Computed values

| crystal | symmetry | case | theory | remark | result |
|---|---|---|---|---|---|
| zinc-blende germanium carbide | - | - | WC | - | orientationally averaged effective hole mass (harmonic average) 0.327 m_e |
| ZnCoTe2 | Pmmm | using the ZnMnTe2 cell parameters | PBEsol | doubtful | DOS within ~0.4 eV of E_F 1.086 states/eV per atom |
| Li14MnFeO9 | P1 | - | PBE+U | - | enthalpy of formation -2.00 eV/atom |
| Ag3In3Sn2 | Pmm2 | pressure: 1 GPa | r2SCAN | - | longest Ag–neighbour distance in the first coordination sphere 3.291 Å; ΔV/V_0 -1.843 % |
| Hf3VC2N2 | R3m | - | r2SCAN | - | mean atomic volume 11.2 Å³ per atom |
| TaTiC2 | P4/mmm | at 5 GPa | PBEsol | - | mean atomic volume 10.3 Å³ per atom |
| Hf2Ta3WC6 | Cm | under biaxial strain of +1% in the (001) plane | PBE | - | mean atomic volume 11.6 Å³ per atom |
| BaSnZr2O6 | Pmm2 | - | LDA | - | mean atomic volume 14.2 Å³ per atom |